r²SCAN run on PbCrF6 (R-3) finished: isotropic shear modulus μ (Hill approximation) = 8.64 GPa, aggregate Young's modulus Y (VRH) = 22.23 GPa, C11 = 27.79 GPa, C12 = 7.84 GPa, C13 = 12.54 GPa, C33 = 39.11 GPa
SevenNet-0 (machine-learned potential) run on Zr4Au3In (P4/mmm) finished: isotropic shear modulus μ (Hill approximation) = 12.39 GPa, aggregate Young's modulus Y (VRH) = 35.89 GPa, C11 = 128.7 GPa, C12 = 95.11 GPa, C13 = 115.5 GPa, C33 = 174.0 GPa
MACE-MPA-0 (machine-learned potential) run on HgZn4Te5 (P3m1) finished: isotropic shear modulus μ (Hill approximation) = 18.89 GPa, aggregate Young's modulus Y (VRH) = 49.58 GPa, C11 = 70.48 GPa, C12 = 35.17 GPa, C13 = 25.19 GPa, C33 = 83.72 GPa
PET-MAD-S 1.6 (machine-learned potential) run on TaCu5 (P-62m) finished: isotropic shear modulus μ (Hill approximation) = 64.88 GPa, aggregate Young's modulus Y (VRH) = 171.0 GPa, C11 = 282.2 GPa, C12 = 142.6 GPa, C13 = 76.40 GPa, C33 = 263.5 GPa
PET-OMat-S (machine-learned potential) run on Hf3Ti3Fe4Ni2 (I4/mmm) finished: isotropic shear modulus μ (Hill approximation) = 40.33 GPa, aggregate Young's modulus Y (VRH) = 111.4 GPa, maximum zone-centre vibrational frequency of the computational cell = 248.5 cm-1, E_mix (ref. Hf3Fe2Ni and Ti3Fe2Ni, both P4/mmm) = 24.12 meV/atom, ν_VRH = 0.381, longitudinal wave speed cL in a polycrystal = 4.635 km s⁻¹
MACE-MPA-0 (machine-learned potential) run on CaAuZn2Sn (I4mm) finished: isotropic shear modulus μ (Hill approximation) = 14.75 GPa, aggregate Young's modulus Y (VRH) = 40.47 GPa, C11 = 59.17 GPa, C12 = 42.89 GPa, C13 = 49.47 GPa, C33 = 88.80 GPa
PET-OMAD-S (machine-learned potential) run on Ag4TiGeS6 (P1) finished: isotropic shear modulus μ (Hill approximation) = 12.68 GPa, aggregate Young's modulus Y (VRH) = 35.24 GPa, maximum zone-centre vibrational frequency of the computational cell = 435.8 cm-1, E_mix (ref. Ag2GeS3 and Ag2TiS3, both Cc) = -3.939 meV/atom, ν_VRH = 0.390, longitudinal wave speed cL in a polycrystal = 3.821 km s⁻¹
PET-OMAD-S (machine-learned potential) run on PtPd2Mg (P4/mmm) finished: isotropic shear modulus μ (Hill approximation) = 60.43 GPa, aggregate Young's modulus Y (VRH) = 162.2 GPa, C11 = 210.2 GPa, C12 = 148.8 GPa, C13 = 150.4 GPa, C33 = 216.2 GPa
PET-OMAD-S (machine-learned potential) run on Ga3Al2N3P2 (R3m) finished: isotropic shear modulus μ (Hill approximation) = 60.31 GPa, aggregate Young's modulus Y (VRH) = 155.3 GPa, C11 = 193.0 GPa, C12 = 81.52 GPa, C13 = 69.58 GPa, C33 = 278.6 GPa
GGA-PBEsol run on K2GaScO4 (P2/m) finished: isotropic shear modulus μ (Hill approximation) = 61.46 GPa, aggregate Young's modulus Y (VRH) = 155.6 GPa, ν_VRH = 0.266, longitudinal wave speed cL in a polycrystal = 6.794 km s⁻¹, polycrystalline shear wave velocity = 3.837 km s⁻¹
PET-OMat-S (machine-learned potential) run on Ag2CuIn (P4/mmm) finished: isotropic shear modulus μ (Hill approximation) = 22.59 GPa, aggregate Young's modulus Y (VRH) = 62.49 GPa, C11 = 104.9 GPa, C12 = 91.76 GPa, C13 = 74.40 GPa, C33 = 110.5 GPa
PET-MAD-S 1.6+D3(BJ) (machine-learned potential) run on KGeSb (P3m1) finished: isotropic shear modulus μ (Hill approximation) = 17.14 GPa, aggregate Young's modulus Y (VRH) = 43.17 GPa, C11 = 61.02 GPa, C12 = 14.10 GPa, C13 = 20.16 GPa, C33 = 41.11 GPa
SevenNet-0 (machine-learned potential) run on NbRhPtZn (I-4m2) finished: isotropic shear modulus μ (Hill approximation) = 27.75 GPa, aggregate Young's modulus Y (VRH) = 79.35 GPa, C11 = 202.8 GPa, C12 = 176.7 GPa, C13 = 172.7 GPa, C33 = 253.7 GPa
MACE-MPA-0 (machine-learned potential) run on CsInTe2 (I-4m2) finished: isotropic shear modulus μ (Hill approximation) = 9.48 GPa, aggregate Young's modulus Y (VRH) = 24.39 GPa, C11 = 35.67 GPa, C12 = 9.17 GPa, C13 = 13.10 GPa, C33 = 29.37 GPa
GGA-PBEsol run on Ba4YLu3O10 (C2) finished: isotropic shear modulus μ (Hill approximation) = 45.17 GPa, aggregate Young's modulus Y (VRH) = 117.0 GPa, maximum zone-centre vibrational frequency of the computational cell = 645.5 cm-1, E_mix (ref. Ba2Lu2O5 and Ba2Y2O5, both Ima2) = -1.835 meV/atom, ν_VRH = 0.295, longitudinal wave speed cL in a polycrystal = 4.730 km s⁻¹
r²SCAN run on Ga2Al3Sb5 (Imm2) finished: isotropic shear modulus μ (Hill approximation) = 33.23 GPa, aggregate Young's modulus Y (VRH) = 82.98 GPa, ν_VRH = 0.248, hardness (Vickers, empirical estimate) = 5.018 GPa, longitudinal wave speed cL in a polycrystal = 4.596 km s⁻¹
PET-MAD-S 1.6 (machine-learned potential) run on Sr2Sn (Fm-3m) finished: isotropic shear modulus μ (Hill approximation) = 15.26 GPa, aggregate Young's modulus Y (VRH) = 37.56 GPa, C11 = 52.77 GPa, C12 = 8.42 GPa, C44 = 11.84 GPa, ν_VRH = 0.230
PET-OMat-S (machine-learned potential) run on CaLaAg4 (Imm2) finished: isotropic shear modulus μ (Hill approximation) = 13.99 GPa, aggregate Young's modulus Y (VRH) = 38.50 GPa, ν_VRH = 0.376, longitudinal wave speed cL in a polycrystal = 3.187 km s⁻¹, polycrystalline shear wave velocity = 1.420 km s⁻¹, Debye temperature ΘD from the average sound velocity = 164.6 K
PET-OMat-S (machine-learned potential) run on V4Mo2N3 (C2) finished: isotropic shear modulus μ (Hill approximation) = 122.7 GPa, aggregate Young's modulus Y (VRH) = 319.7 GPa, ν_VRH = 0.302, longitudinal wave speed cL in a polycrystal = 7.740 km s⁻¹, polycrystalline shear wave velocity = 4.120 km s⁻¹, Debye temperature ΘD from the average sound velocity = 613.1 K
GGA-PBEsol run on TiSiO4 (I-4) finished: isotropic shear modulus μ (Hill approximation) = 25.32 GPa, aggregate Young's modulus Y (VRH) = 70.14 GPa, C11 = 140.1 GPa, C12 = 72.63 GPa, C13 = 91.26 GPa
PET-OMAD-S (machine-learned potential) run on CsKLi2Sn2S4 (Cm) finished: isotropic shear modulus μ (Hill approximation) = 9.38 GPa, aggregate Young's modulus Y (VRH) = 23.89 GPa, maximum zone-centre vibrational frequency of the computational cell = 454.1 cm-1, ν_VRH = 0.274, longitudinal wave speed cL in a polycrystal = 2.974 km s⁻¹, polycrystalline shear wave velocity = 1.659 km s⁻¹
PET-OMat-S+D3(BJ) (machine-learned potential) run on Y2S2BrI (Pmm2) finished: isotropic shear modulus μ (Hill approximation) = 17.27 GPa, aggregate Young's modulus Y (VRH) = 42.99 GPa, ν_VRH = 0.244
PET-MAD-S 1.6 (machine-learned potential) run on PbSn4S5 (C2/m) finished: isotropic shear modulus μ (Hill approximation) = 27.51 GPa, aggregate Young's modulus Y (VRH) = 70.68 GPa, ν_VRH = 0.285, longitudinal wave speed cL in a polycrystal = 4.055 km s⁻¹, polycrystalline shear wave velocity = 2.225 km s⁻¹, Debye temperature ΘD from the average sound velocity = 252.0 K
PET-MAD-S 1.6 (machine-learned potential) run on Ga3Al2P4As (R3m) finished: isotropic shear modulus μ (Hill approximation) = 46.50 GPa, aggregate Young's modulus Y (VRH) = 115.9 GPa, C11 = 147.0 GPa, C12 = 44.77 GPa, C13 = 35.78 GPa, C33 = 157.8 GPa